DFT results

## P-3m1 ZrS2(0001)/I4/mcm SrS2(100)
r2SCAN+rVV10 with HSE06 band edges results
valence band offset (ZrS2 relative to SrS2): -1.29 eV
conduction band offset (ZrS2 relative to SrS2): -2.00 eV

## I4/mmm MoSi2(001) on top of I-42m Cu2ZnSiTe4(001)
r2SCAN+rVV10 results
remark: this method failed a lab check: work of separation
interfacial work of separation: 1.03 J/m^2